Within DFT-r2SCAN, the (11-20) face of TlMnSbI6 in P312 (11.3 Å film) is found to have a surface energy of 0.1 J/m².
Within r²SCAN+SOC, the (110) face of Pt4AuCu in P4/mmm (7.8 Å film) is found to have a density of states within about 0.2 eV of the Fermi level of 0.987 states/eV per atom.
Within r²SCAN+D3(BJ), a sheet of ErHCl in R-3m (1 layer) is found to have a density of states within about 0.2 eV of the Fermi level of 2.084 states/eV per atom, a spin polarisation near the Fermi level of -97.15 % and a largest spin moment on one atom of 2.789 μB.
The (110) surface of InGaAsSb in P2221 (17.3 Å film) was studied in DFT-PBEsol, where its electron affinity equals 4.2 eV.
Within HISS, a (11-20) film of Mg4Pt2GaGe (about 11 Å thick (on the ordered crystal's own axes)) is found to have a work function of 4.3 eV.
Mg3Zn8Sn in P3m1 was studied in r²SCAN+D3(BJ)-ATM, where its density of states within about 0.4 eV of the Fermi level equals 0.267 states/eV per atom.
Within DFT-HSE06, the (010) face of HfTiSi2O8 in Immm (9.4 Å film) is found to have an electron affinity of 6.1 eV.
A neutral Ca vacancy in CaCuAs in P31m (27-atom cell, from the pure elements) was studied in OFR2 (remark: doubtful: it includes the strain energy of another functional's geometry), where its formation energy equals 3.5 eV.
The (11-20) face of Ru4Rh3Ni in P-6m2 (5.4 Å film) was studied in r²SCAN+rVV10, where its work function equals 4.6 eV.
HfTi2C2N in I4mm was studied in SevenNet-l3i5 (machine-learned potential) (remark: without LO-TO splitting), where its highest zone-center phonon equals 667 cm⁻¹.
L21 MnRh2Al was studied in DFT-PBEsol, where its lattice constant a equals 5.959 Å, its density equals 9.031 g/cm³, its mean distance to the nearest neighbour equals 2.580 Å and its mean distance from Al to its 8 nearest neighbours equals 2.580 Å. Experiment gives it a = 6.022 Å (L2_1 Heusler).
Within DFT-PBEsol, Nb2WGe6 in C222 is found to have a transverse speed of sound in a polycrystal of 3.561 km/s and an elastic Debye temperature of 469.4 K.
Within DFT-HSE06, Y at the Ti position in Ti2Ag in I4/mmm (1 in 18) is found to have a substitution energy of 0.8 eV.
Within DFT-r2SCAN, I at the Te position (next to 4 Ge and 2 Sn) in Sn3Ge3Se4Te2 in Cm (1 in 6) is found to have a lattice constant a of 18.55 Å, a lattice constant b of 4.187 Å, a lattice constant c of 8.739 Å, a mean distance from the doped site to its 6 nearest neighbours of 3.283 Å and a change in volume per atom of 0.906 %.
SrCu2O3 in Pmmn was studied in DFT-PBEsol, where its lattice constant a equals 3.922 Å, its lattice constant b equals 11.44 Å, its lattice constant c equals 3.500 Å, its density equals 5.559 g/cm³, its mean distance to the nearest neighbour equals 2.007 Å and its mean distance from Sr to its 8 nearest neighbours equals 2.623 Å.
An isolated sheet of InGa5Te4S2 in Cm (2 layers) was studied in r²SCAN+D4 (remark: doubtful), where its electron affinity equals 3.9 eV.
A neutral Ca vacancy (6-fold site) in CaPdNi2 in R-3m (36-atom cell, from the pure elements) was studied in DFT-r2SCAN, where its formation energy equals 3.6 eV.
Within DFT (LDA), the (001) surface of SrOsO3 in C2/m (16.4 Å film) (remark: doubtful: it includes the strain energy of another functional's geometry) is found to have a surface energy of 1.2 J/m².
Within DFT-PBEsol, the neutral Zn vacancy in Mg2ZnO3 in P-3m1 (24-atom cell) is found to have a net spin moment of the cell of 2 μB and a largest spin moment on one atom of 0.201 μB.
Within vdW-DF-cx, Sr3V2AsO7 in Cm (middle pair) is found to have a net spin moment of the cell of 2 μB and a largest spin moment on one atom of 0.877 μB.
Within PET-MAD-S 1.6 (machine-learned potential), Sn at the Ge position in LaZrGe in I4/mmm (1 in 10) is found to have a substitution energy of 0.3 eV.
Mg3Y3LuCo2 in Pm was studied in DFT-PBEsol, where its formation energy equals -0.2 eV per atom.
N substituting for C (next to 1 Si and 3 W) in NbWSi2C4 in P3m1 (1 in 16) was studied in AM05, where its density of states within about 0.4 eV of the Fermi level equals 0.347 states/eV per atom.
Within DFT-PBEsol, Al5PSb2As2 in Cm is found to have an electron effective mass of 0.34 electron masses.
The (110) surface of TiCoNiCu in P4mm (6.3 Å film) was studied in DFT-PBEsol, where its work function equals 4.7 eV.
AgCu2Al in P4mm was studied in DFT (LDA), where its density of states within about 0.4 eV of the Fermi level equals 0.262 states/eV per atom.
Within DFT-PBEsol, a neutral In interstitial in IrIn2 in Fm-3m (24-atom cell) is found to have a density of states within about 0.4 eV of the Fermi level of 0.410 states/eV per atom.
Within DFT-HSE06, a neutral P vacancy (site 2 of 4) in InAl3P4 in R3m (32-atom cell) is found to have a calculated gap between filled and empty levels of 0.000 eV.
Within DFT-r2SCAN, Ge at the Al position (site 1 of 3) in RuCu4Al10 in I4/mmm (1 in 20) is found to have a substitution energy of 0.4 eV.
AuAsTe in Pnma was studied in AM05, where its density of states within about 0.4 eV of the Fermi level equals 0.308 states/eV per atom.
The (001) face of MgZr3 in Pmmn (11.0 Å film) was studied in WC, where its density of states within about 0.2 eV of the Fermi level equals 0.995 states/eV per atom.
Within DFT (LDA), a (010) film of SiS2 (about 12 Å thick, with Se for the outermost S) is found to have an ionization energy of 6.1 eV.